[AM05] ordered K1.5Na1.5Bi [P3m1, #156], Cs-for-K substitution (next to 4 Bi, 1 K and 6 Na), 1/12 substitution: theoretical electronic gap between occupied and empty levels = 0.000 eV
[LDA] CdHg3SeTe3 [R3m, #160], Sb-for-Se substitution, 1/4 substitution: theoretical electronic gap between occupied and empty levels = 0.000 eV
[LDA] Pb4Sn3S7 [Cm, #8], As-for-S substitution (site 2 of 7), 1/21 substitution: theoretical electronic gap between occupied and empty levels = 0.000 eV
[sX-LDA] In7NP3As3 [Imm2, #44], neutral As-on-P antisite (site 1 of 3), supercell of 28 atoms: theoretical electronic gap between occupied and empty levels = 0.131 eV
[r²SCAN+D4] Zn3S2Te [P3m1, #156], Sb-for-Te substitution, 1/4 substitution (remark: doubtful: the moment doesn't fit the electron count, so bands are partly filled on this k-mesh): theoretical electronic gap between occupied and empty levels = 0.000 eV
[PBEsol] Pb7S5SeTe [Imm2, #44], neutral native Se interstitial, supercell of 28 atoms (remark: doubtful: the cell may not be fully relaxed): theoretical electronic gap between occupied and empty levels = 0.000 eV
[PBEsol] Ti3Si5C8 [Pm, #6], B-for-Si substitution (site 4 of 5), 1/10 substitution: theoretical electronic gap between occupied and empty levels = 0.000 eV
[PBEsol] LiAuP2 [C2/m], Sb substituting for P, 5% Sb: theoretical electronic gap between occupied and empty levels = 0.000 eV
[revPBE0] kesterite-type Cu2ZnGeTe4: theoretical electronic gap between occupied and empty levels = 1.365 eV
[PBEsol] SrTeO4 [C2/c, #15], neutral Sr-on-Te antisite, supercell of 24 atoms: theoretical electronic gap between occupied and empty levels = 0.000 eV
[r2SCAN] Pb7SnS8 [P4/mmm], neutral Pb vacancy (site 1 of 4), 32-atom cell: theoretical electronic gap between occupied and empty levels = 0.000 eV
[r2SCAN] WAlO4 [C2/m], Sc substituting for W, 1 in 6: theoretical electronic gap between occupied and empty levels = 0.766 eV
[r²SCAN+D3(BJ)-ATM] In4Al3As4Sb3 [R3m, #160]: theoretical electronic gap between occupied and empty levels = 0.000 eV
[HSE06+D3(BJ)] Sn2GeS3Se3 [P3m1], As substituting for S (site 2 of 3), 1 in 12: theoretical electronic gap between occupied and empty levels = 0.000 eV
[LDA] In3GaAs3Sb [Pm], Hf substituting for In (next to 2 As and 2 Sb), 1 in 12: theoretical electronic gap between occupied and empty levels = 0.000 eV
[r²SCAN+D3(BJ)] CaPdSeO6 [P312, #149], neutral H interstitial, supercell of 27 atoms: theoretical electronic gap between occupied and empty levels = 0.885 eV